Computed values

Compound  Symmetry  System  Functional  Largest spin moment on one atom [μB]
CaFeO6Te  P312, No. 149  120° magnetic spiral  LDA+U  3.248
Cu2UF6  P321  -  hybrid DFT (HSE06)  1.693